- OH-terminated α-cristobalite SiO2(101) bearing 4.9 single Si–OH groups per square nanometer, C atom (in C2H6In; bonded to 3 H and In; one of 2 alike) of the adsorbed product of the step O-H* + InMe3 → O-InMe2* + CH4, θ = 0.61 nm⁻²: HSE06 ΔSCF on r²SCAN+rVV10 geometries (remark: not checked against measurements; the product may have lower forms) C 1s core-electron binding energy shift (ΔCEBE) from C attached to 3 H and one In in gaseous Me3In -0.02 eV